At the r2SCAN ΔSCF level, the V_O–N_O pair in cubic scandia (#206) (charge -1, atom: Sc with 1 N at 2.10 Å and 4 O at 2.12 to 2.20 Å, 2.1 Å from the defect) (remark: such values missed their lab check, which had only other elements) shows a Sc 2p XPS chemical shift vs. the equivalent site in the defect-free crystal of -1.71 eV, a Sc 2p BE shift referenced to the mean over Sc sites in the pristine host of -1.74 eV, an initial-state Sc 2p binding-energy shift with respect to the corresponding site in the pristine crystal of -0.76 eV and a final-state contribution to the Sc 2p core-level shift relative to the same site in the perfect crystal of -0.95 eV.
At the rev-vdW-DF2//r2SCAN+rVV10 level, the etch step (*O)2Si(OH)2 + HBr(g) → (*O)2SiBr(OH) + H2O(g) (HBr replacing OH) on α-quartz SiO2(0001) with 9.7 Q2 silanols (OH groups) per nm² (surface unit cell of 1.44 nm²) (remark: not checked against measurements) shows an adsorption energy E_ads prior to reaction, with negative values for exothermic adsorption of -0.21 eV, a net reaction energy including product desorption, relative to the separated reactants of 0.56 eV, an energy of reaction from the isolated reactants to the adsorbed products, without desorption of 0.37 eV and a ΔE_des of the gaseous product of 0.18 eV.
At the DFT (r2SCAN) level, the recoil ejection of F from the surface of (2×1)-reconstructed Si(100) surface with one Cl per dimer atom, of which 0.8 per nm² are then replaced with F (F recoil perpendicular to and away from the surface, site 0.44 Å below the outermost atom, 1 F–Si surface bond, cell area 1.18 nm², 0 K) (remark: Bader's method divides the host's own bonds unreliably) shows an avg. Bader charge (bonded Si neighbors, pre-kick) of 0.83 e.
According to ωB97M-V//ωB97X-D3(BJ), the gas-phase dissociation nPrSH⁺ → CH3CH2CHSH + H⁺ (parent molecule: 1-propanethiol) (remark: not checked against measurements) has a ΔE of dissociation at 0 K of 8.34 eV.
According to DFT-LDA, Be-Si co-doped wurtzite AlN with 12.5% Be and 12.5% Si on the cation sites (fully relaxed, single Al36Be6Si6N48 SQS) (remark: not checked against measurements) has an a of 3.037 angstrom and a unit-cell parameter c of 4.868 angstrom.
At the DFT (r2SCAN) level, a Ga atom (bonded to 4 O; 3.45 Å from the defect) at interstitial H (charge -1; as a hydroxyl; nearest metals Ga at 2.7 Å, In at 2.7 Å, In at 2.8 Å, In at 2.9 Å and In at 3.1 Å) in a-In–Ga–Zn–O with cation ratio In:Ga:Zn = 2:2:1 (remark: such values missed their lab check; a learned potential made the glass; metals trap two of the electrons, and in HSE06 such forms are almost never as stable as charge +1; the sign means little, as η is near 1) shows a ⁷¹Ga quadrupole coupling constant (C_Q) of 16.5 MHz and an asymmetry parameter η of the electric field gradient tensor of 0.92.
At the DFT (PBEsol) level, titanium nitride (#225) (under negative hydrostatic pressure) shows a hydrostatic tensile stress at a mean linear strain of 0.8% of 6.83 GPa, a hydrostatic tensile stress at a mean linear strain of 2% of 15.7 GPa and a hydrostatic tensile stress at a mean linear strain of 4% of 27.5 GPa.
According to r2SCAN ΔSCF, an O atom (neighbours Ga at 1.87 Å (which has 4 O), Zn at 2.01 Å (4 O), In at 2.14 Å (5 O), In at 2.43 Å (5 O)) in low-density a-InGaZnO4 (ρ = 5.53 g/cm³) (pristine structure from quench run 4) (remark: not checked against measurements; a learned potential made the glass) has a ΔBE(O 1s) relative to the O mean in the defect-free film of 0.87 eV.
At the transition-state theory on r2SCAN+rVV10 level, the reaction Mo(PhEt)2 → Mo(PhEt)* + PhEt (Mo(PhEt)2 = bis(ethylbenzene)molybdenum) on amorphous Si3N4 surface with 4.3 NH2 nm⁻² and 4.3 NH nm⁻² (supercell area 1.16 nm², p_gas = 10 Pa) (remark: this method missed its lab check on sticking probabilities; a lower path may exist; a structure isn't fully relaxed; an upper limit; crowded by its periodic images; from a constrained structure, not a true saddle; its edge-sharing tetrahedra may be unusually reactive; one patch of a glass that a learned potential made; the slab has a lower form; with estimated vibrations) shows a log10 of the net rate per site in s⁻¹ at 150 °C, ignoring competing reactions of -14.0, a log10 of the net rate per site in s⁻¹ at 250 °C, ignoring competing reactions of -11.9, a log10 of the net rate per site in s⁻¹ at 350 °C, ignoring competing reactions of -10.5 and a log10 of the net rate per site in s⁻¹ at 450 °C, ignoring competing reactions of -9.4.
At the PBE0-D3(BJ) level, the gas-phase reaction P(OiPr)3 + NH3 → P(NH2)(OiPr)2 + iPrOH (remark: not checked against measurements) shows a ΔrH(298 K) of 38.7 kJ mol⁻¹ and a molar reaction entropy Δ_rS_m at 298 K and 1 bar of 39 J/(mol K).
According to B2GP-PLYP-D3(BJ)//ωB97X-D3(BJ), the gas-phase dissociative ionization e⁻ + Ni(CO)3(py) → Ni(CO)3 + pyridine⁺ + 2 e⁻ (py: pyridine) (remark: not checked against measurements; the double hybrid and the other functionals disagree) has a thermochemical threshold at 0 K of 10.40 eV.
According to rev-vdW-DF2, the sublimation Ga2(OtBu)2(Me)2Cl2(s) → Ga2(OtBu)2(Me)2Cl2(g) (molecular crystal, sp. gr. P21/c, Z(primitive) = 2) (remark: this method missed its lab check on differences between like compounds; this functional's sublimation energies depend on the pseudopotentials) has an electronic sublimation energy (no vibrational corrections) of 105.4 kJ mol⁻¹, a ΔH_sub(298 K) estimated as ΔE_static − 2RT of 100.5 kJ mol⁻¹, an E(unrelaxed isolated molecule) − E(crystal per molecule) of 109.0 kJ mol⁻¹ and an intramolecular energy change on going from the crystal conformation to the relaxed gas-phase conformation of -3.6 kJ mol⁻¹.